Computed values

- alpha-GaAsO4 (space group P3121): DFT (LDA) electron band mass 0.45 m_e
- HfAl2CaO6 (space group Imm2), +1.2% uniaxial strain along [100]: DFT (LDA) electron band mass 1.08 m_e
- gallium antimonate (space group P3121): DFT (LDA) electron band mass 0.39 m_e
- α-aluminum hydride, -1% uniaxial strain along [0001]: DFT-PBEsol electron band mass 0.30 m_e
- CaSO4 (space group F-43m), at 3 GPa: DFT-PBEsol electron band mass 0.71 m_e
- Sb4S3Se3 (space group Pm), +2.4% biaxial strain in the (001) plane: PBE+D3(BJ) electron band mass 0.32 m_e
- Al2SeS (space group P-6m2), +4.5% biaxial strain in the (0001) plane: PBE+D3(BJ) (remark: doubtful: the result may have an error that comes from the set-up or the analysis) electron band mass 0.69 m_e
- Sn2GeSiO8 (space group R3m): DFT-PBE electron band mass 0.36 m_e
- LuTaO4 (space group P-4m2): DFT-PBE (remark: doubtful) electron band mass 0.69 m_e
- ScInO3 (space group P3m1): DFT (r2SCAN) electron band mass 0.32 m_e
- Ta2ScYO8 (space group P2), -1.6% biaxial strain in the (001) plane: DFT-PBE (remark: doubtful) electron band mass 1.55 m_e
- Ga3AlSc2N6 (space group Pm): DFT-PBEsol electron band mass 0.24 m_e
- Al8Se5S3 (space group P3m1): PBEsol+D3 electron band mass 0.64 m_e
- MgZnO2 (space group Pmn21): SCAN electron band mass 0.29 m_e
- Sn5Mg3O8 (space group P4mm): PBE+D3(BJ) electron band mass 0.55 m_e
- Ag7InO4 (space group R-3m): DFT-PBEsol electron band mass 0.22 m_e
- Mo2Se3Te (space group P3m1), -1.2% biaxial strain in the (0001) plane: DFT (LDA) electron band mass 0.56 m_e
- NaSbSeTe, nanosheet, +2.4% uniaxial strain along a shortest lattice vector, other dimensions held: RPBE electron band mass 0.24 m_e
- alpha-tin selenide (space group Pnma): DFT (LDA) electron band mass 0.14 m_e
- Pb2CdAs2 (space group Cmc21): DFT-PBE (remark: doubtful) electron band mass 0.34 m_e
- Al2InN3 (space group Cc), -2.25% biaxial strain in the (001) plane: DFT-PBEsol electron band mass 0.24 m_e
- Ga3AlSbP3 (space group R3m): DFT (LDA) electron band mass 0.12 m_e
- 3R-molybdenum disulfide (space group R3m), +2.4% uniaxial strain along [11-20]: PBE+D3(BJ) (remark: doubtful) electron band mass 0.68 m_e; vs expt.: MoS2 (P63/mmc): electron mass 0.85 m_e (approximate, electron-doped surface layer, density of order 1e13 cm-2, ARPES)
- TaNbO5 (space group Pm): DFT (r2SCAN) (remark: doubtful) electron band mass 0.60 m_e